Calculated properties

With rev-vdW-DF2, we obtain for a bilayer of α-In2Se3-type Al2Se3 (fourfold side down) in AbBcA CaAbC stacking (sites lettered from the bottom, anions in capitals) (remark: not checked against measurements; rough, as the gap is nearly or fully closed) a valence band maximum relative to the vacuum above of -6.632 eV and a conduction band minimum relative to the vacuum above of -6.549 eV.
Calculations on monolayer α-In2Se3-type Al2Se2Te whose planes run Se, Al, Se, Al, Te from the bottom (the polar form is the one with its fourfold metal below, in the reversed form with its fourfold metal above, on the polar form's lattice) with PBEsol (remark: not checked against measurements) yield a valence band maximum relative to the vacuum above of -4.842 eV and a conduction band minimum relative to the vacuum above of -2.976 eV.
Calculations on a bilayer of GaSe-type Ga2SSe (Se-Ga-Ga-S from the bottom) on GaS in AbbA BccB stacking (sites lettered from the bottom, anions in capitals, strained to a common lattice) with LDA (remark: not checked against measurements) yield a valence band maximum relative to the vacuum above of -6.111 eV and a conduction band minimum relative to the vacuum above of -4.305 eV.
With LDA, we obtain for a single GaSe-type AlS layer on a single HfS2 layer in parallel orientation and AbC BccB registry (sites lettered from the bottom, anions in capitals, strained to a common lattice) (remark: not checked against measurements) a valence band maximum relative to the vacuum above of -6.284 eV and a conduction band minimum relative to the vacuum above of -5.437 eV.
With optB86b-vdW, we obtain for a bilayer of α-In2Se3-type Al2Te3 (fourfold side up) on α-In2Se3-type Al2Te3 (fourfold side down) in AbBcA BaCcB stacking (sites lettered from the bottom, anions in capitals) (remark: not checked against measurements) a valence band maximum relative to the vacuum above of -4.329 eV and a conduction band minimum relative to the vacuum above of -3.570 eV.
With LDA, we obtain for an α-In2Se3-type monolayer of AlInSeTe2 (Te-Al-Se-In-Te from the bottom) (relaxed from a polar start, fourfold metal below and sixfold above) (remark: not checked against measurements) a valence band maximum relative to the vacuum above of -5.476 eV and a conduction band minimum relative to the vacuum above of -4.812 eV.
With LDA, we obtain for a bilayer van der Waals heterostructure of CdCl2 on ZrSe2 in the antiparallel AbC AcB configuration (sites lettered from the bottom, anions in capitals, strained to a common lattice) (remark: not checked against measurements) a valence band maximum relative to the vacuum above of -5.606 eV and a conduction band minimum relative to the vacuum above of -5.310 eV.
With r2SCAN+rVV10, we obtain for the SnS-type monolayer SiGeS2 with Si and S in the upper half and Ge and S in the lower half (relaxed from a polar start) (remark: not checked against measurements; another form is lower than the polar one) a valence band maximum relative to the vacuum above (at Γ) of -5.724 eV and a conduction band minimum relative to the vacuum above (at 0.80 of the way from Γ to Y) of -4.009 eV.
With r2SCAN, we obtain for an α-In2Se3-type monolayer of Al2S2Se (S-Al-Se-Al-S from the bottom) (relaxed from a polar start, fourfold metal below and sixfold above) (remark: not checked against measurements; another form is lower than the polar one) a valence band maximum relative to the vacuum above of -6.959 eV and a conduction band minimum relative to the vacuum above of -5.143 eV.
With r2SCAN+rVV10, we obtain for an antiparallel bilayer of boron phosphide in Ab Cb stacking (sites lettered from the bottom, anions in capitals) (remark: not checked against measurements) a valence band maximum relative to the vacuum above (at 0.97 of the way from Γ to K) of -5.334 eV, a share of the valence band maximum on layer 1 from the bottom of 50 %, a share of the valence band maximum on layer 2 from the bottom of 50 %, a conduction band minimum relative to the vacuum above (at K) of -4.698 eV, a share of the conduction band minimum on layer 1 from the bottom of 50 % and a share of the conduction band minimum on layer 2 from the bottom of 50 %.
With rev-vdW-DF2, we obtain for a bilayer of WSiGeN4 (N-Si-N-W-N-Ge-N from the bottom) on WSiGeN4 (N-Ge-N-W-N-Si-N from the bottom) in AbBcBbA BaAcAaB stacking (sites lettered from the bottom, anions in capitals) (remark: not checked against measurements) a valence band maximum relative to the vacuum above of -5.674 eV and a conduction band minimum relative to the vacuum above of -4.045 eV.
Calculations on a bilayer of PtSSe (S-Pt-Se from the bottom) in AbC BcA stacking (sites lettered from the bottom, anions in capitals) with rev-vdW-DF2 with spin-orbit coupling (remark: not checked against measurements) yield a valence band maximum relative to the vacuum above (at 0.25 of the way from Γ to K) of -5.133 eV, a share of the valence band maximum on layer 1 from the bottom of 61 %, a share of the valence band maximum on layer 2 from the bottom of 39 %, a conduction band minimum relative to the vacuum above (at 0.75 of the way from Γ to K) of -4.404 eV, a share of the conduction band minimum on layer 1 from the bottom of 14 % and a share of the conduction band minimum on layer 2 from the bottom of 86 %.